Simulation summary

r2SCAN+rVV10 predicts that rearranged OH-terminated amorphous InGaZnO4 after adsorption of 1.7 HCl/nm² (1.16 nm² cell) (remark: a rebuilt layer, which a real surface needn't reach; from a provisional projection; one patch of a glass that a learned potential made) has an average Ga-O back-bond ICOHP before surface modification (bonds that stay intact, surface Ga that receives 1 added Cl) of -6.35 eV and a mean ICOHP of remaining gallium–oxygen back bonds after the modification at surface Ga attached to 1 added Cl of -5.86 eV.